HF-assisted hydrolysis of the Si–O bond in the SiO₂ cluster model Si(OSiH₃)(OH)₂-OSiH₃ in aqueous solution, with 3 extra explicit water molecules and 1 M etchant, via an associative route / PBE0-D3(BJ)/SMD//B3LYP-D4 (remark: this method missed its lab check) / G(product complex) − G(separated reactants) at 25 °C: 33.5 kJ/mol
the aqueous cleavage of the Ge-Si bond of Ge(SiH3)(OH)2-SiH3 (a cluster model of SiGe) by HF2⁻, 3 further explicit waters, etchant at 1 mol/L, associative path / ωB97M-V/C-PCM//B3LYP-D4 (remark: this method missed its lab check) / G(product complex) − G(separated reactants) at 25 °C: -34.5 kJ/mol
Ge-Ge bond-breaking attack of OH⁻(aq) on the Ge(GeH₃)(OH)₂-GeH₃ cluster model of germanium, with 3 extra explicit water molecules and 1 M etchant, via an associative route / ωB97M-V/SMD//B3LYP-D4 (remark: this method missed its lab check) / G(product complex) − G(separated reactants) at 25 °C: -0.6 kJ/mol
Si nitride Si-N bond cleavage by F⁻ (Si(NH₂)₂(OH)-NH₂ cluster, water as solvent), with 3 extra explicit water molecules and 1 M etchant, via an associative route / DLPNO-CCSD(T)/CBS//B3LYP-D4 plus ωB97M-V/SMD solvation (remark: this method missed its lab check) / G(product complex) − G(separated reactants) at 25 °C: -4.7 kJ/mol
aqueous Si–N bond cleavage in Si(OH)₃-NHSiH₃ (Si3N4 cluster model) by H2O with the assistance of NH₃, with 3 extra explicit water molecules and 1 M etchant, via an associative route / LC-ωPBE-D3(BJ)/SMD//B3LYP-D4 (remark: this method missed its lab check) / G(product complex) − G(separated reactants) at 25 °C: -14.9 kJ/mol
H₂PO₄⁻-mediated hydrolysis of the Si–O linkage in the SiO₂ model compound Si(OH)₂F-OSi(OH)₃ under aqueous conditions, with 3 extra explicit water molecules and 1 M etchant, via an associative route / ωB97M-V/C-PCM//B3LYP-D4 (remark: this method missed its lab check) / G(product complex) − G(separated reactants) at 25 °C: -9.9 kJ/mol
aqueous cleavage of the Si-O bond of Si(OSi(OH)3)2F-OSi(OH)3 (a cluster model of SiO2) by HF2⁻, with 3 extra explicit water molecules and 1 M etchant, via an associative route / ωB97M-V/C-PCM//B3LYP-D4 (remark: this method missed its lab check) / G(product complex) − G(separated reactants) at 25 °C: 3.5 kJ/mol
Si–C bond scission by water in the low-k SiOCH cluster model SiF₃–CH₃ under aqueous conditions, extra explicit H2O: 4, medium: pure water, mechanism: associative / ωB97M-V/SMD//B3LYP-D4 (remark: this method missed its lab check) / G(product complex) − G(separated reactants) at 25 °C: -58.5 kJ/mol